Calculated properties

reactant complex of the gas-phase protolysis RhCp(CO)2 + HCOOH → Rh(HCOO)(CO)2 + CpH, singlet spin state by PBE0-D3(BJ)//ωB97X-D3(BJ) (remark: not checked against measurements) => 298 K enthalpy referenced to the isolated reactants -28.9 kJ mol⁻¹
isolated neutral Ne–Ne diatomic system, spin-polarized (unrestricted), lowest state found by scalar-relativistic r²SCAN => total spin squared ⟨S²⟩ at an interatomic distance of 0.35 Å 6.00, total spin squared ⟨S²⟩ at an interatomic distance of 0.4 Å 2.00, total spin squared ⟨S²⟩ at an interatomic distance of 0.45 Å 0.00, total spin squared ⟨S²⟩ at an interatomic distance of 0.5 Å 0.00, total spin squared ⟨S²⟩ at an interatomic distance of 0.6 Å 0.00, total spin squared ⟨S²⟩ at an interatomic distance of 0.7 Å 0.00
gaseous P(NH2)2, name: diamidophosphorus by ωB97M-V//ωB97X-D3(BJ) => cation relaxation energy (E_relaxed − E_neutral geometry) -0.82 eV
the gas-phase dissociative electron attachment e⁻ + PtCl(CO) → PtCl⁻ + CO by r²SCAN-D4//ωB97X-D3(BJ) (remark: not checked against measurements) => reaction threshold energy from thermochemistry at 0 K 0.73 eV
4H-carborundum, Co atom occupying a Si lattice site, 4H polytype, charge 0, spin 1/2, on the hexagonal site of Si, about Cs symmetry, nucleus: Co with 4 C at 1.92 to 1.96 Å, part of the defect and with the most spin by PBEsol on HSE06 geometries (remark: not checked against measurements; may be spin-contaminated) => CQ(⁵⁹Co) -96.8 MHz
bare TiN(100) versus amorphous SiO2 with 4.1 OH per nm², initial uptake of MoCl5 after the inhibitor pyridine (100 Pa; a full layer wherever it stays), precursor at 10 Pa by transition-state theory on r²SCAN+rVV10 (no better than guessing on published processes) (remark: this method missed its lab check on sticking probabilities; first steps on ideal surfaces, not a film's selectivity; one patch of a glass that a learned potential made; the slab has a lower form; this approach missed its lab check on selectivity; uptake on SiO2 may be too low; uptake on TiN(100) may be too high) => log₁₀(r(TiN(100))/r(SiO2)), T = 250 °C 1.0, log₁₀(r(TiN(100))/r(SiO2)), T = 400 °C 1.8
rock-salt-structured MgO with Mg-site Be substitution (1 in 16 f.u.), (111) film clamped to the lattice of VN, space group Cm, pseudocubic axes a ≤ b ≤ c by DFT-PBEsol (remark: not checked against measurements; includes local shifts around the defects) => mean Mg polar displacement along the a axis 0.013 Å, average b-axis polar displacement of magnesium atoms 0.013 Å, average polar displacement of Mg along c 0.014 Å, formal-charge ionic polarization 9.6 μC cm⁻²
a-InGaZnO4 at a low density of 5.53 g/cm³, O atom (bonded to 2 In, 1 Ga and 1 Zn; 3.29 Å from the defect) at interstitial H (charge -1; as a hydroxyl; nearest metals Ga at 2.2 Å, Zn at 2.4 Å, In at 2.7 Å, Ga at 2.8 Å and Zn at 2.9 Å) by DFT-r2SCAN (remark: not checked against measurements; a learned potential made the glass; metals trap two of the electrons, and in HSE06 such forms are almost never as stable as charge +1; includes a lasting rearrangement of the glass; without the cell's charged background, about 0.2 eV higher per unit of positive charge; with the core hole its sign may differ) => O 1s XPS binding energy shift (initial-state approximation) referenced to the mean of all O sites in the defect-free film 0.51 eV, O 1s binding energy shift in the initial-state approximation, relative to the same atom without the defect 0.26 eV
the transition state in the aqueous cleavage of the Sn-O bond of Sn(OH)3-OSn(OH)3 (a cluster model of SnO2) by OH⁻, no further explicit waters, etchant at 1 mol/L, hydrolysis; at this point: Sn-O breaks by B3LYP-D4/C-PCM => Sn–O_LG distance (LG: leaving group) 3.217 Å, abs(ν_imag) 81 cm⁻¹
polar orthorhombic (Pca21) ZrO2 with Si on 6.25% of the cation sites and uncompensated vacancies on 3.12% of the O sites, stress-free, one quasi-random Zr30Si2O62 cell, single domain, axis 1 the long one and 3 along the polarization as counted from fluorite by r²SCAN+rVV10 (remark: not checked against measurements) => piezoelectric tensor component d33 -2.4 pm/V, piezoelectric tensor component d31 -2.5 pm/V, piezoelectric tensor component d32 -1.7 pm/V, piezoelectric tensor component d15 -1.9 pm/V, piezoelectric tensor component d24 9.4 pm/V, effective piezoelectric coefficient d33,f of a clamped film along c -3.73 pm/V
the gas-phase reaction BMe2(OiPr) → BMe2 + OiPr by ωB97M-V//PBE0-D3(BJ) (remark: not checked against measurements) => BDE at 298 K 578.1 kJ mol⁻¹, ΔrG (298 K, 1 bar) 522 kJ mol⁻¹, ΔrG (500 K, 1 bar) 482 kJ mol⁻¹, ΔrG (700 K, 1 bar) 442 kJ mol⁻¹
interstitial Ru in amorphous Si2N2O, charge state 0, ground-state site in each structural model, averaged over models by DD-PBE0 on r²SCAN geometries (remark: not checked against measurements; a learned potential made the glass; the guest binds to a flaw of the glass in some cells; the glass settled further in some cells) => solution energy relative to a free ruthenium atom -2.92 eV